First-principles data

According to vdW-DF, HfZnO3 (space group R3c) has an elastic constant C33 of 239.9 GPa, an elastic constant C44 of 77.99 GPa, a Poisson's ratio (Hill average) of 0.295, a longitudinal speed of sound in a polycrystal of 5.842 km/s, a transverse speed of sound in a polycrystal of 3.149 km/s and an elastic Debye temperature of 454.2 K.

At the DFT (PBEsol) level, bcc Fe (space group Im-3m) shows a magnetic moment of 2.09 μB per atom. Experimentally, it has a saturation moment per atom of 2.22 μB (ground state).

According to HSE06 hybrid DFT, CuAgB2Se4 (space group I-4) has a volume of 18.1 Å³ per atom.

According to r2SCAN meta-GGA, SnAg3Pt4 (space group I4/mmm) (remark: doubtful: two programs disagree under PBEsol) has a refractive index at 193 nm of 1.513.